First-principles data

hydroxylated monoclinic HfO2(-111), with 2.3 terminal OH, 2.3 bridging OH and 2.3 H2O per nm², band of the scissor of OH2 bonded to Hf (3 modes per cell), 1.3 nm² cell | DFT-PBEsol (remark: not checked against measurements; rough, from few k-points) | absolute IR intensity A per cell (E ∥ surface, both directions summed) 220 km/mol
Si(001)-(2×1) slab with the remaining surface sites passivated by hydrogen, band of the antisymmetric Si-H stretch of SiH3 bonded to Si (2 modes per cell) at the reacting site after the step Si2H6(g) → Si2H5* + H* (at the two atoms of one dimer (bare Si and bare Ge)), cell area 2.4 nm² | DFT-PBEsol (remark: not checked against measurements; the product may have lower forms; rough, from few k-points) | absolute IR intensity A per cell (E ∥ surface, both directions summed) 140 km/mol
otherwise H-covered Ge(110), band of the Si-Si stretch of SiH3 bonded to Si (mixed with the Ge-Si stretch of SiH2 bonded to Ge and Si; one mode per cell) at the reacting site after the step Si2H6(g) → Si2H5* + H* (at two bonded surface atoms (bare Ge and bare Ge)), 1.4 nm² cell | r2SCAN+rVV10 (remark: not checked against measurements; this method's intensities are noisy on Si and Ge, and weak ones by twofold or more; the product may have lower forms) | IR intensity per cell with the field normal to the surface 0.8 km/mol
α-cristobalite SiO2(101) with 4.9 single silanols per nm², band of the bend of OH bonded to Si (the lower in wavenumber of 2 such; one mode per cell) at the reacting site before the step O-H* + Si(nPr)(OMe)3 → O-Si(nPr)(OMe)2* + MeOH, 1.6 nm² cell | rev-vdW-DF2 (remark: not checked against measurements) | IR intensity per cell with the field normal to the surface 160 km/mol
(0001) surface of β-Si$_{3}$N$_{4}$ bearing 6.0 NH$_{2}$ and 6.0 NH per square nanometer, band of the antisymmetric N-C stretch of CH3 bonded to N (mixed with the skeletal bend at Si bonded to two C and two N; rock of CH3 bonded to N; one mode per cell) at the reacting site after the step N-H* + SiMe3(NMe2) → N-SiMe2(NMe2)* + CH4, cell area 1.5 nm² | r2SCAN+rVV10 (remark: not checked against measurements; the product may have lower forms) | IR intensity per cell with the field normal to the surface 4.0 km/mol
4H-SiC(0001) surface with each topmost Si atom terminated by one H, band of the symmetric Si-C stretch of CH3 bonded to Si (one mode per cell) at the reacting site after the step Si-H* + SiMe3(NMe2) → Si-SiMe3* + HNMe2, cell area 1.0 nm² | r2SCAN+rVV10 (remark: not checked against measurements; the product may have lower forms) | IR intensity per cell with the field normal to the surface 2.4 km/mol
AlN(0001) with Al on-top site coverages θ(NH$_{2}$) = 0.75 and θ(NH$_{3}$) = 0.25, band of the torsion of NH3 bonded to Al (mixed with the motion of the slab's own bonds; one mode per cell), cell area 1.0 nm² | DFT-PBEsol (remark: not checked against measurements; the slab has an unscreened polarization field; rough, from few k-points) | absolute IR intensity A per cell (E ∥ surface, both directions summed) 0.7 km/mol
bare Cu(111), band of the bend of NH bonded to C and two Cu (mixed with the skeletal bend at CH bonded to two C; skeletal bend at C bonded to two C and N; the 4th highest in wavenumber of 4 such; one mode per cell) at the reacting site after the step aniline → NHPh* + H* (aniline dissociates at a bond to H), 0.9 nm² cell | rev-vdW-DF2 (remark: not checked against measurements; the product may have lower forms) | IR intensity per cell with the field normal to the surface 0.0 km/mol
H-terminated Si$_{0.5}$Ge$_{0.5}$(100)-(2×1) (one H per dimer atom), band of the bend of SiH bonded to three Ge (one mode per cell), cell area 1.2 nm² | DFT-PBEsol (remark: not checked against measurements; one random arrangement of the alloy; rough, from few k-points) | absolute IR intensity A per cell (E ∥ surface, both directions summed) 680 km/mol
hydroxylated α-Al$_{2}$O$_{3}$(0001) slab bearing 15.3 bridging OH per square nanometer of surface, band of the O-H stretch of hydrogen-bonded OH bonded to two Al (the higher in wavenumber of 2 such; one mode per cell) at the reacting site after the step O-H* + SiMe3(NMe2) → O-SiMe3* + HNMe2, cell area 1.4 nm² | r2SCAN+rVV10 (remark: not checked against measurements; the product may have lower forms) | IR intensity per cell with the field normal to the surface 1.2 km/mol
hydroxylated h-La$_{2}$O$_{3}$(0001) (10.0 OH nm⁻²), band of the bend of OH bonded to three La (the 3rd highest in wavenumber of 6 such; one mode per cell), cell area 1.2 nm² | r2SCAN+rVV10 (remark: not checked against measurements; one of several forms of this termination) | IR intensity per cell with the field normal to the surface 2.2 km/mol